First-principles data

crystal, space group, case, method, remark, result
AlIr, Pm-3m, Pd substitutional on Al (Pd(Al)), PBEsol on r²SCAN geometries, not checked against measurements; may not be converged with the cell's size, "defect formation energy of dissolved Pd, chemical potentials fixed by bulk Pd and bulk Al 1.93 eV"
hydroxylated bixbyite In₂O₃(111) with 3.4 bridging OH/nm², -, "reaction O-InMe2* + OH → O-InMe(OH)* + Me (ligand's substitution by a radical; following O-H* + InMe3 → O-InMe2* + CH4; the grafted In is bonded to one O and one OH of the surface), 1.78 nm² slab cell", RPBE//r²SCAN+rVV10, not checked against measurements; the surface has already gained unpaired spins, ΔE_ads before reaction (negative if bound) -1.10 eV